Computed values

r²SCANh+SOC predicts that rhombohedral RbAg2YCl6 (R-3) (in the unit cell of KAg2YCl6) has a calculated VBM–CBM gap of 4.56 eV. GFN1-xTB (tight binding) predicts that orthorhombic cobalt monosilicide (Pnma) (remark: doubtful: it relaxed to a cell whose proportions differ from the given one's by over 8%) has a min. optical phonon freq. at Γ (imag. as negative) of 118.9 1/cm.